According to r2SCAN with HSE06 band edges, Be on Mg's site in MgBeO2 in Pna21 has a (+/0) defect level above the top of the valence band of 1.08 eV and a donor ionization energy (+/0) of 5.47 eV. According to HSE06, Nᵢ in Ca6 Ga1 N5 in P6₃/mcm, no. 193 has a (2+/+) defect level above the top of the valence band of 0.20 eV, a (2+/+) defect level below the bottom of the conduction band of 1.43 eV, a (+/0) defect level above the top of the valence band of 1.59 eV and a donor ionization energy (+/0) of 0.04 eV. At the r2SCAN+rVV10 level, the (111̄) surface of Ag2 Cd1 S1 Sn1 Te3 in Cm, no. 8 (outermost layer Te, subsurface Sn, from the bulk band edges) shows a VBM depth below vacuum of 5.1 eV. According to r2SCAN+U, the (011̄2) surface of C2 Mn1 O6 Sr1 in R3̄, no. 148 (outermost layer a half-occupied layer of O, subsurface C, O, a half-occupied layer of O and SrMn) has an E_surf of 0.6 J m⁻². At the r2SCAN+rVV10 level, Pt2RhTe6 in P-31m shows a relaxation strain of the exfoliated layer of -3.4 %, a bulk interlayer spacing of 5.29 Å and a shortest interlayer contact of 3.46 Å. At the HSE06 level, Lu on Hf's site next to S on O's site in monoclinic HfO2 in P21/c (remark: the host may rearrange around Lu_Hf–S_O(+5); Lu_Hf–S_O(+5) may not be converged; a level of Lu_Hf–S_O may be missing) shows a total magnetisation (charge state +5) of 0 Bohr magnetons. According to r²SCAN, the (100) surface of In11 Ni6 Pr5 in Cmmm, no. 65 (outermost layer 3 In, subsurface In) has an E_surf of 0.9 J m⁻². According to r2SCAN with HSE06 band edges, C_As in As4 Ge1 Na8 in Fd3̄m, no. 227 (Δμ at the growth limit of lowest defect ΔHf) (remark: further charges may be stable) has an energy of defect formation with the Fermi level at the gap centre of 3.80 eV. According to r2SCAN+rVV10, the (111) surface of Ba1 S3 in P2₁2₁2, no. 18 (outermost layer S, subsurface Ba, from the bulk band edges) has a VBM depth below vacuum of 4.7 eV. At the r²SCAN level, the (112̄0) surface of stillwellite-type BaBPO₅ (outermost layer 2 O, subsurface 2 O, Ba₂P₂, 2 O, B, O, 2 O and 2 O, from the bulk band edges) shows an electron affinity (EA) of 0.8 eV. At the r²SCAN level, the (001) surface of Co1 Fe1 Ge2 Sr1 in I4̄m2, no. 119 (outermost layer a half-occupied layer of Sr, subsurface Ge) shows a work function Φ of 1.7 eV. At the r²SCAN level, the (111) surface of Pt2ZrIn in Fm-3m (ending in In over Pt and, on the other side, ending in Pt over Zr) shows an average surface energy of 1.41 J m⁻² and a directionally averaged mean tensile surface stress f of 1.4 N/m. At the HSE06 level, the (101) surface of In2 Se5 in I4/m, no. 87 (outermost layer Se, subsurface In, Se and Se, from the bulk band edges) shows a VBM depth below vacuum of 6.0 eV. According to r2SCAN+rVV10 on a learned potential's paths, Pd migration by the vacancy mechanism in Pd(NO3)2 in P21/c (charge: 2, path: the easiest) has a migration barrier of 1.57 eV. At the r²SCAN level, tantalum dissolved at low concentration in ordered Hf₀.₅Ti₀.₅N in P4/mmm, no. 123 (remark: it replaces Hf; with a chemical potential of -2.08 eV for the replaced atom) shows an enthalpy of solution from the pure element of -0.62 eV. At the r²SCAN level, the (101̄0) surface of As1 Pt1 Y1 in P6₃/mmc, no. 194 (outermost layer 0.5 Y (out of 2 Y), subsurface Pt (out of PtAs), As (out of PtAs), 1.5 Y (out of 2 Y) and PtAs) shows a work function Φ of 2.9 eV.